Calculated properties

formula; symmetry; method; result
monoclinic Sc2GeTe4; C2/m; r2SCAN+rVV10; "mean Bader charge (Sc) 1.68 e; mean Bader charge (Ge) 0.53 e; mean Bader charge (Te) -0.97 e"
tetragonal Ba-Mg-Au-Bi compound Ba2MgAu3Bi4; P-4m2; r2SCAN+rVV10; "mean Bader charge (Ba) 1.33 e; mean Bader charge (Mg) 1.51 e; mean Bader charge (Au) -0.82 e; mean Bader charge (Bi) -0.43 e"
monoclinic barium arsenide (Ba8As5); C2/m; r2SCAN+rVV10; "mean Bader charge (Ba) 1.21 e; mean Bader charge (As) -1.93 e"
triclinic Mg-In-Bi compound Mg2In2Bi; P-1; r2SCAN+rVV10; "mean Bader charge (Mg) 1.37 e; mean Bader charge (In) -0.69 e; mean Bader charge (Bi) -1.35 e"
rhombohedral Ca-Ag-Sn compound Ca4Ag2Sn; R-3m; r²SCAN; "mean Bader charge (Ca) 1.29 e; mean Bader charge (Ag) -1.72 e; mean Bader charge (Sn) -1.73 e"
RhGeSb; P21/c; r²SCAN; "mean Bader charge (Rh) -0.64 e; mean Bader charge (Ge) 0.32 e; mean Bader charge (Sb) 0.32 e"
Hf4ZnSnN2; P-6m2; r²SCAN; "mean Bader charge (Hf) 1.53 e; mean Bader charge (Zn) -1.14 e; mean Bader charge (Sn) -0.98 e; mean Bader charge (N) -2.01 e"
La2Ni2Ge3; Cmcm; r²SCAN; "mean Bader charge (La) 1.41 e; mean Bader charge (Ni) -0.26 e; mean Bader charge (Ge) -0.77 e"